Calculated properties

monoclinic BaO8V3 (P21/m), (1 1 0) surface plane by r2SCAN+U+rVV10 => surface energy per unit area 0.82 J/m²
monoclinic Hf3ScSi4 (Pm), (0 1 2) surface plane by DFT (r2SCAN) => surface energy per unit area 1.53 J/m²
orthorhombic InN4PZn2 (Pmn21), (2 3 0) surface plane by r2SCAN+rVV10 => surface energy per unit area 1.68 J/m²
AlO3Sm perovskite, (0 0 1) surface plane by DFT (r2SCAN) => surface energy per unit area 1.81 J/m²
NaCl-type AsPa, (1 0 0) surface plane by r2SCAN+rVV10 => surface energy per unit area 1.34 J/m²
Zr6Cu7Zn16 (Fm-3m), (110) surface by DFT (r2SCAN) => surface energy per unit area 1.66 J/m²
tetragonal Al2SnTe (I-42d), (1 1 0) surface plane by DFT (r2SCAN) => surface energy per unit area 0.57 J/m²
Ca5Si3 (I4/mcm), (102) surface by DFT (r2SCAN) => surface energy per unit area 0.82 J/m²
cubic N4SmTh3 (Pm-3m), (3 1 0) surface plane by DFT (r2SCAN) => surface energy per unit area 1.51 J/m²
orthorhombic CCaFe2Si (Cmcm), (0 0 1) surface plane by DFT (r2SCAN) => surface energy per unit area 2.11 J/m²
chalcopyrite As2CdSn, (3 1 2) surface plane by DFT (r2SCAN) => surface energy per unit area 0.66 J/m²
ZnIn7Ga24N32 (P-43m), (110) surface by DFT (r2SCAN) => surface energy per unit area 1.76 J/m²
tetragonal GeIn2P4Zn (I-42m), (1 0 1) surface plane by DFT (r2SCAN) => surface energy per unit area 0.85 J/m²
monoclinic C4N4PtRb2 (P21/c), (1 0 -4) surface plane by r2SCAN+rVV10 => surface energy per unit area 0.20 J/m²
orthorhombic Ag7Cr8Hf8S32Sn (Fmm2), (1 1 1) surface plane by DFT (r2SCAN) => surface energy per unit area 0.68 J/m²
Y2ZnS4 (Pnma), (101) surface by DFT (r2SCAN) => surface energy per unit area 0.69 J/m²
monoclinic C2ILaO6 (C2/c), (1 1 0) surface plane by r2SCAN+rVV10 => surface energy per unit area 0.26 J/m²
double perovskite MoO6Sr2Zn (I4/m), (1 0 1) surface plane by r2SCAN+rVV10 => surface energy per unit area 1.24 J/m²
tetragonal InLa2Ni2 (P4/mbm), (2 1 1) surface plane, nonmagnetic calculation by DFT (r2SCAN) => surface energy per unit area 0.94 J/m²
BaMgPF (P4/nmm), (001) surface by DFT (r2SCAN) (remark: may be polar) => surface energy per unit area 0.87 J/m²
LiNd2Si2 (P4/mbm), (301) surface by DFT (r2SCAN) (remark: perhaps lowered by a distortion) => surface energy per unit area 1.08 J/m²
Ti3IrN (Cmcm), (130) surface by DFT (r2SCAN) => surface energy per unit area 2.16 J/m²
monoclinic LiSnTe2 (C2/c), (2 2 -1) surface plane by r2SCAN+rVV10 => surface energy per unit area 0.43 J/m²
orthorhombic Al2CaZn10 (Fmmm), (0 1 1) surface plane by DFT (r2SCAN) => surface energy per unit area 0.92 J/m²